Computed values

scission of surface-bound Mo(PF2)2(PF3)2 into surface-bound Mo(PF2)(PF3)2 and PF2 on Mo(110) | rev-vdW-DF2 (remark: this method puts whole depositions too far uphill) | reaction energy E_rxn, non-interacting separate adsorbates: 0.21 eV
reaction RuO(chd)* → Ru(chd)* + O* on Ru(10-15), chd: 1,3-cyclohexadiene | optB88-vdW//rev-vdW-DF2 (remark: this method puts whole depositions too far uphill) | reaction energy E_rxn, non-interacting separate adsorbates: -0.52 eV